At the TASK level, an As-for-S substitution (site 2 of 2) in rhombohedral Sc3InS6 (R3) (x_As = 16.7%) shows a total spin moment per cell of 1 μ_B and a maximum local spin moment of 0.398 μ_B.
According to GGA-PBEsol, a neutral Ga vacancy (site 4 of 4) in orthorhombic Ga2AlP2As (Pmm2) (supercell of 24 atoms) (remark: doubtful) has a total spin moment per cell of 0.129 μ_B and a maximum local spin moment of 0.015 μ_B.
According to r2SCAN+rVV10, a neutral K vacancy in trigonal K2PdF6 (potassium hexafluoropalladate(IV)) (P-3m1) (supercell of 27 atoms) has a total spin moment per cell of 1 μ_B and a maximum local spin moment of 0.140 μ_B.
According to r2SCAN meta-GGA, a Ga-for-Zn substitution (site 5 of 7) in trigonal ordered Cd0.125Zn0.875Te (P3m1) (1 out of 21) (remark: doubtful) has a total spin moment per cell of 0.250 μ_B and a maximum local spin moment of 0.062 μ_B.
According to r2SCAN+rVV10, a neutral H vacancy in tetragonal BaHAt (P4/nmm) (supercell of 24 atoms) has a total spin moment per cell of 1 μ_B and a maximum local spin moment of 0.027 μ_B.
At the BEEF-vdW level, a Cd-for-Bi substitution (site 1 of 2) in rhombohedral MnBi2GeS6 (R3) (1 out of 6) (remark: not the ground state; doubtful: the moment doesn't fit the electron count, so bands are partly filled on this k-mesh) shows a total spin moment per cell of 10.25 μ_B and a maximum local spin moment of 3.918 μ_B.
At the GAM level, Be substituting for Si in Mg2SiO4 (Fd-3m) (1 in 4) shows a total spin moment per cell of 2 μ_B and a maximum local spin moment of 0.348 μ_B.
According to HLE17, a Sc-for-Ti substitution in monoclinic TiGaF5 (C2/c) (1 out of 4) has a total spin moment per cell of 1 μ_B and a maximum local spin moment of 0.506 μ_B.